First-principles data

hybrid DFT (HSE06) run on 4H-SiC in P63mc, N on C's site next to interstitial H, 4H polytype, charge +1, spin 1/2, on the quasi-cubic site of C, about Cs symmetry (remark: this charge is never the stable one) finished: total spin-up minus spin-down population of the C atoms = 0.35 electrons, total spin-up minus spin-down population of the H atoms = 0.46 electrons, total spin-up minus spin-down population of the N atoms = 0.02 electrons, total spin-up minus spin-down population of the Si atoms = 0.17 electrons